Calculated properties

r2SCAN+rVV10 with HSE06 band edges gives Co(111) [Fm-3m] deposited on La2O3(0001) [P-3m1] (remark: this method failed a lab check: a barrier's change between two metals on one substrate) an electron barrier of 1.78 eV and a hole barrier of 3.49 eV.
r2SCAN with HSE06 band edges predicts that the Zr2Ni/AlGaN2(10-10) interface (remark: this method failed its lab check) has an electron barrier of 1.95 eV and a hole barrier of 2.23 eV.
r2SCAN+rVV10 with HSE06 band edges gives Fm-3m NdSe(100) on I41/amd Mg2NF(001) (remark: this method failed a lab check: a barrier's change between two metals on one substrate; 4f levels left out) an electron barrier of 0.61 eV and a hole barrier of 3.06 eV.
r2SCAN+rVV10 with HSE06 band edges predicts that Pb-terminated PbTiO3(100) (tetragonal perovskite type) with a Co(0001) overlayer has an electron barrier of 1.02 eV.
r2SCAN+rVV10 with HSE06 band edges gives SrMg(110) [Pm-3m] deposited on CaMg2Sb2(0001) [P-3m1] (remark: this method failed a lab check: a barrier's change between two metals on one substrate) an electron barrier of 0.13 eV and a hole barrier of 1.05 eV.
r2SCAN+rVV10 with HSE06 band edges predicts that ThP(100) [Fm-3m] deposited on HfO2(001) [P4_2/nmc] (remark: this method failed a lab check: a barrier's change between two metals on one substrate) has an electron barrier of 1.35 eV and a hole barrier of 4.95 eV.
r2SCAN+rVV10 with HSE06 band edges predicts that Ga2O3(100) (β-gallia structure) with a Be(0001) overlayer has an electron barrier of 0.65 eV.
r2SCAN+rVV10 with HSE06 band edges predicts that Sn(100) [I4_1/amd] deposited on AlGaAs2(100) [P-4m2] [zincblende (110)] (remark: this method failed a lab check: a barrier's change between two metals on one substrate) has an electron barrier of 0.99 eV and a hole barrier of 0.76 eV.
r2SCAN+rVV10 with HSE06 band edges predicts that the NiAl(110)/MoS2 monolayer contact (remark: this method failed a lab check: a barrier's change between two contacts, against spectra) has an electron barrier of 0.622 eV and a hole barrier of 1.456 eV.
r2SCAN with HSE06 band edges gives the Fe/AlSb(110) interface (remark: this method failed a lab check: a barrier's change between two contacts on one III–V crystal; this method failed a lab check: a barrier's change between two nitrides or other such compounds on Si or Ge) an electron barrier of 0.98 eV and a hole barrier of 0.59 eV.
r2SCAN with HSE06 band edges gives the NiSi2/AlAs(001) interface (remark: this method failed a lab check: a barrier's change between two contacts on one III–V crystal; this method failed a lab check: a barrier's change between two nitrides or other such compounds on Si or Ge) an electron barrier of 1.02 eV and a hole barrier of 0.97 eV.
r2SCAN+rVV10 with HSE06 band edges predicts that NbN(10-10) [P-6m2] deposited on MgGeO3(110) [C2/c] (remark: this method failed a lab check: a barrier's change between two metals on one substrate) has an electron barrier of 1.68 eV and a hole barrier of 2.90 eV.
r2SCAN+rVV10 with HSE06 band edges gives Ni(001) on La2SiO5(−101) (X1 oxyorthosilicate structure) an electron barrier of 2.82 eV.
r2SCAN+rVV10 with HSE06 band edges predicts that ZrPtGe(001) [Pnma] deposited on SiC(110) [F-43m] (remark: this method failed a lab check: a barrier's change between two metals on one substrate) has an electron barrier of 0.63 eV and a hole barrier of 1.60 eV.
r2SCAN with HSE06 band edges predicts that YGa6 on diamond(001) (remark: this method failed its lab check) has an electron barrier of 4.78 eV and a hole barrier of 0.51 eV.
r2SCAN with HSE06 band edges predicts that the Ti3Au/Ga2AsSb(001) interface (remark: this method failed its lab check) has an electron barrier of 0.04 eV and a hole barrier of 0.37 eV.